At the DFT-PBEsol level, monoclinic MoBa3O6 (space group C2/m) shows a median of the optical transition energies of 6.824 eV.
According to DFT-r2SCAN, tetragonal SnCaN2 (space group P4/nmm) (at the lattice parameters of CaZrN2) has a median of the optical transition energies of 5.892 eV.